DFT results

Q: What does r2SCAN+rVV10 give for a Ti atom (bonded to 4 I, and to Si of the surface) of intact adsorbed TiI4 on clean (100) surface of silicon with p(2×2) ordering of buckled dimers (adsorbed at an areal density of 0.85/nm²) (remark: at best metastable, as a reacted form is lower)?
A: The min. Ti-I bond distance is 2.63 Å, the d_max(Ti–I) is 2.95 Å, the Ti–Si bond length to the surface is 2.54 Å and the height above the topmost non-hydrogen atom of the adsorbate-free surface is 2.2 Å.